DFT results

Within PBEsol, the band of the Si-O stretch of O bonded to Hf and Si (mixed with the Hf-O stretch of O bonded to Hf and Si; one mode per cell) at the reacting site before the step O-HfBr3* + H → O-HfBr2* + HBr (earlier: HfBr4 binds at O-H and loses Br as HBr) on α-cristobalite SiO2(101) with 4.9 single silanols per nm² (1.6 nm² cell) (remark: such values missed their lab check in r2SCAN+rVV10) is found to have a harmonic wavenumber of 1004 cm-1.